Calculated properties

With HSE06 on r2SCAN geometries, we obtain for a Ga atom (bonded to 4 O; 3.67 Å from the defect) at interstitial H (charge +1; as a hydroxyl; nearest metals Ga at 2.6 Å, In at 2.6 Å, Zn at 2.6 Å, Zn at 2.9 Å and Ga at 3.2 Å) in am-InGaZnO4 (remark: such values missed their lab check; a learned potential made the glass; includes a lasting rearrangement of the glass; the sign means little, as η is near 1) a C_Q (e²qQ/h) of ⁷¹Ga of 16.3 MHz.